Calculated properties

[r²SCAN] amorphous Ga-Zn oxide (Ga:Zn = 1:5), Zn atom (bonded to 4 O at 1.90 to 2.06 Å), defect-free, quenched sample 3 (remark: such values missed their lab check; a learned potential made the glass): C_Q (e²qQ/h) of ⁶⁷Zn = -18.6 MHz, EFG tensor asymmetry = 0.80